First-principles data

amorphous gallium-zinc oxide (1:2 Ga:Zn), Ga atom (neighbours O at 1.82, 1.83, 1.85 and 1.85 Å; nearest metal Zn at 2.74 Å; 4.88 Å from the defect) at an O vacancy holding one H (charge 0; as H on metal; the missing O was bonded to 2 Ga and 1 Zn; nearest metals Zn at 1.6 Å, Ga at 1.9 Å, Ga at 2.1 Å, Zn at 3.1 Å and Zn at 3.5 Å) / r2SCAN meta-GGA (remark: a learned potential made the glass; this form is never the stable one in HSE06) / atomic s spin population ρs in the PAW sphere: 0.003 electrons / p contribution to the atom's net spin in its projector augmented-wave (PAW) sphere: 0.005 electrons / spin-up minus spin-down d occupation in the atom's PAW sphere: 0.002 electrons
CO adsorbed on Mo(110) precovered with 8.9 Cl per nm², 1.12 nm² cell / rev-vdW-DF2 / smallest bond length between C of the adsorbate and Mo of the surface: 2.17 angstrom / r(C–O) within the adsorbate: 1.21 angstrom
single Bi adatom at an A step (with a square microfacet) of Pd(111) / transition-state theory on r2SCAN+rVV10 with PBEsol's prefactor (remark: this method missed its lab check on barriers; the slab's magnetism may be an artefact; the prefactor is assumed, and may be tenfold off) / push-out rate per path for descending the step at 25 °C: 9.8e+07 s⁻¹ / push-out rate per path for descending the step at 100 °C: 6.8e+08 s⁻¹ / push-out rate per path for descending the step at 250 °C: 6.1e+09 s⁻¹ / push-out rate per path for descending the step at 400 °C: 2.1e+10 s⁻¹
Ni2Al3 (No. 164), vacancy-assisted Mo migration, substitutional on the Al site, paired with an Al vacancy, chemical potentials limited by the elemental phases or spontaneous vacancy formation, competing compounds neglected / r2SCAN meta-GGA (remark: this method missed its lab check; diffusion in real samples may be far faster) / diffusion activation energy at the equilibrium vacancy concentration under Ni-rich conditions: 2.89 eV / diffusion activation energy at the equilibrium vacancy concentration under Al-rich conditions: 3.95 eV
amorphous indium-gallium oxide (1:5 In:Ga), H atom (of a hydroxyl; nearest O at 0.995 and 1.57 Å; its O has Ga at 1.95 Å (which has 4 O), Ga at 2.24 Å (5 O), In at 2.24 Å (6 O)) at interstitial H (charge +1; as a hydroxyl; nearest metals Ga at 2.4 Å, Ga at 2.5 Å, Ga at 2.6 Å, In at 2.8 Å and Ga at 2.8 Å) / LAK on r2SCAN geometries (remark: such values missed their lab check, which had only other elements; a learned potential made the glass) / ²H quadrupole coupling constant C_Q: 0.191 MHz / EFG asymmetry parameter η: 0.01
B–O bond cleavage in B(OH)2-OSi(OH)3 (a borosilicate glass cluster model) by OH⁻ in aqueous solution, extra explicit waters: 2, etchant: 1 M, mechanism: associative / PBE0-D3(BJ)/SMD//B3LYP-D4 (remark: this method missed its lab check) / Gibbs free energy barrier at 25 °C (largest rise from the reactants or any preceding minimum): 55.5 kJ mol⁻¹ / base-10 logarithm of the per-bond Eyring rate in s⁻¹ at 25 °C and an etchant concentration of 1 mol L⁻¹: 3.1
(-111) surface of monoclinic HfO2, hydroxylated with 2.3 terminal and 2.3 bridging OH per nm², reaction O-TaCl4* + H2O → O-TaCl3(OH)* + HCl (co-reactant's ligand exchange; following O-H* + TaCl5 → O-TaCl4* + HCl; the grafted Ta is bonded to two O of the surface), lateral cell size 1.31 nm² / HSE06-D3(BJ)//r2SCAN+rVV10 (remark: r2SCAN+rVV10 missed its lab check on barriers; a higher saddle may lie on the way; the barrier may be largely the molecule's release from another site; the products lie above the transition state; the reference surface relaxed to a lower form; the saddle covers only part of the step; the surface rearranged as it relaxed) / reaction barrier with respect to the adsorbed initial state: 1.25 eV / TS energy relative to isolated reactants: -0.21 eV / overall activation energy (maximum energy increase from any state to any later state, including desorption): 1.65 eV
aqueous-phase [Cr(C5H7O2)(OH)(H2O)3]+, octahedral, quartet, ligand bound by 2 carbonyl O; ligand, in any protonation state: acetylacetonate / B3LYP-D4/C-PCM with 12 explicit outer waters / mean bond length from Cr to the ligand's carbonyl O: 1.960 angstrom / average Cr–OH bond length: 1.920 angstrom / mean Cr–O(water) bond distance: 2.044 angstrom / number of solute–outer water hydrogen bonds with the solute as donor: 7 / no. of H-bonds accepted from outer H₂O: 5